Computed values

At the MACE-MPA-0 (machine-learned potential) level, VFe₂Pt₂ in C2/m shows a formation energy of -0.30 eV per atom.
According to MS-B86bl, YScN₂ in P4/mmm (1 + 1 superlattice) has a formation energy of -1.68 eV per atom.
According to PBEsol, WV₄Al in F-43m has a formation energy of 0.01 eV per atom.
At the r²SCAN level, Ba₃PtAu₈ in R-3m shows a formation energy of -0.57 eV per atom.
According to PET-OMat-S (machine-learned potential), LaYNi₂Au in Amm2 (1 + 1 superlattice) has a formation energy of -0.58 eV per atom.
According to HSE06, Ba2GaNbO6 in Fm-3m has a formation energy of -2.81 eV per atom.
According to PBEsol, Mg₄La₆GaSn in Cmmm (1 + 1 superlattice) has a formation energy of -0.30 eV per atom.
At the r2SCAN+D3(BJ) level, LiTlBr₂Cl₂ in Cm (1 + 1 superlattice) shows a formation energy of -1.26 eV per atom.